Simulation summary

compound & symmetry & functional & ⟨d$_{NN}$⟩ (P site, 5-fold coordination) [Å] \\
\hline
SbP$_5$As$_6$ & Cm & DFT-PBE & 2.645 \\